Computed values

compound & system & functional & isotropic HFCC for ¹³C [MHz] & ¹³C anisotropic hyperfine parameter b (A∥ = a + 2b) [MHz] & ∫(ρ↑ − ρ↓) dV over the atom's Voronoi cell [electrons] \\
\hline
4H-SiC & arsenic replacing silicon complexed with oxygen replacing carbon, 4H polytype, charge +2, spin 1/2, on the hexagonal site of C and the quasi-cubic site of Si, about Cs symmetry, nucleus: C with 3 Si at 1.89 to 1.91 Å and 1 As at 1.90 Å, 1.9 Å from the atom with the most spin, mean of 2 alike & DD-PBE0 on HSE06 geometries & 8.37 & 7.94 & 0.071 \\